Computed values

* MgMnSi (P4/nmm): OFR2 density of states within about 0.2 eV of the Fermi energy 0.524 states/eV per atom, DOS spin polarization near E_F -23.70 %, largest atomic spin magnetic moment 2.053 μ_B